DFT results

Formula, Space group, Functional, Remark, Result
ScAuTe2, #166, SevenNet-0 (machine-learned potential), -, shear modulus (Hill average) 11.84 GPa; Young's modulus (Hill average) 32.17 GPa; elastic constant C11 41.07 GPa; elastic constant C12 20.14 GPa; elastic constant C13 40.73 GPa; elastic constant C33 132.0 GPa
Hg4SSe2Te, Pmm2, PET-OMAD-S (machine-learned potential), -, shear modulus (Hill average) 12.78 GPa; Young's modulus (Hill average) 35.22 GPa; Poisson's ratio (Hill average) 0.377; longitudinal speed of sound in a polycrystal 2.856 km/s; transverse speed of sound in a polycrystal 1.268 km/s; elastic Debye temperature 138.3 K
AgAu2Al, #8, PET-OMAD-S (machine-learned potential), -, shear modulus (Hill average) 24.89 GPa; Young's modulus (Hill average) 70.21 GPa; Poisson's ratio (Hill average) 0.410; longitudinal speed of sound in a polycrystal 3.484 km/s; transverse speed of sound in a polycrystal 1.358 km/s; elastic Debye temperature 180.9 K
Al4SnSiSe2, #82, PET-OMat-S (machine-learned potential), -, shear modulus (Hill average) 28.77 GPa; Young's modulus (Hill average) 72.34 GPa; highest zone-centre vibration of the computed cell 416.2 cm⁻¹; energy of mixing from Al2SiSe and Al2SnSe in the I-42d structure 11.39 meV/atom; Poisson's ratio (Hill average) 0.257; longitudinal speed of sound in a polycrystal 5.147 km/s
InAlGa2Sb4, #38, PET-OMAD-S (machine-learned potential), -, shear modulus (Hill average) 25.85 GPa; Young's modulus (Hill average) 65.83 GPa; Poisson's ratio (Hill average) 0.274; Vickers hardness (empirical estimate) 3.903 GPa; longitudinal speed of sound in a polycrystal 3.958 km/s; transverse speed of sound in a polycrystal 2.210 km/s
Sr2HfZr2O8, #12, MACE-MPA-0 (machine-learned potential), -, shear modulus (Hill average) 37.57 GPa; Young's modulus (Hill average) 100.0 GPa; highest zone-centre vibration of the computed cell 606.6 cm⁻¹; energy of mixing from Sr2Hf3O8 and Sr2Zr3O8 in the C2/m structure -0.762 meV/atom; Poisson's ratio (Hill average) 0.331; longitudinal speed of sound in a polycrystal 5.253 km/s
La2OSeF2, R-3m, SevenNet-l3i5 (machine-learned potential), -, shear modulus (Hill average) 40.46 GPa; Young's modulus (Hill average) 105.4 GPa; elastic constant C11 153.2 GPa; elastic constant C12 73.16 GPa; elastic constant C13 51.83 GPa; elastic constant C33 141.2 GPa
SnGeSi4, #119, PET-OMat-S (machine-learned potential), -, shear modulus (Hill average) 45.57 GPa; Young's modulus (Hill average) 112.3 GPa; elastic constant C11 137.3 GPa; elastic constant C12 25.86 GPa; elastic constant C13 47.60 GPa; elastic constant C33 112.6 GPa
RbYSeTe, R3m, PET-MAD-S 1.6 (machine-learned potential), -, shear modulus (Hill average) 16.04 GPa; Young's modulus (Hill average) 39.46 GPa; elastic constant C11 66.40 GPa; elastic constant C12 16.33 GPa; elastic constant C13 16.59 GPa; elastic constant C33 21.43 GPa
RbCa2TaO5, #71, PET-OMat-S (machine-learned potential), -, shear modulus (Hill average) 56.75 GPa; Young's modulus (Hill average) 144.8 GPa; Poisson's ratio (Hill average) 0.276; longitudinal speed of sound in a polycrystal 5.917 km/s; transverse speed of sound in a polycrystal 3.292 km/s; elastic Debye temperature 442.3 K
Ba3Zn2P4, C2/m, DFT-PBEsol, -, shear modulus (Hill average) 32.44 GPa; Young's modulus (Hill average) 80.36 GPa; Poisson's ratio (Hill average) 0.239; longitudinal speed of sound in a polycrystal 4.365 km/s; transverse speed of sound in a polycrystal 2.558 km/s; elastic Debye temperature 289.5 K
ScPd4AlGa2, P4/mmm, MACE-MPA-0 (machine-learned potential), doubtful: it relaxed to a cell whose proportions differ from the given one's by over 8%, shear modulus (Hill average) 32.69 GPa; Young's modulus (Hill average) 90.43 GPa; elastic constant C11 185.5 GPa; elastic constant C12 82.62 GPa; elastic constant C13 121.1 GPa; elastic constant C33 140.8 GPa